DFT results

compound	space group	system	method	calculated band gap [eV]	experiment
TiSi2C3	I-4m2	(001) biaxial strain, ε_∥ = +2%, ε_⊥ = 0	HSEsol	1.62	-
Ba2TiSnO6	Pmm2	-	PBEsol0	3.91	-
rocksalt YN	Fm-3m	+0.8% [110] uniaxial strain	B3LYP	1.62	unstrained YN (Fm-3m): band gap 1.5 eV
BiOF	R-3m	-	LDA	2.88	BiOF (P4/nmm): band gap 3.64 eV
ScAlB2N4	Pm	-	GW (G0W0@PBE)	3.29	-
Ga2BP3	P3m1	under 1.5 GPa	HSE06	1.66	-
Y2Sb4Te9	-	sheet	PBEsol	1.00	-
TaNbMo3	R3m	+3.6% uniaxial strain along [1-100]	r2SCAN	0.00	-